Simulation summary

Crystal & Space group & Theory & Formation energy [eV/atom] \\
\hline
tetragonal AsBaNi2P & I4mm & DFT (LDA) & -0.8 \\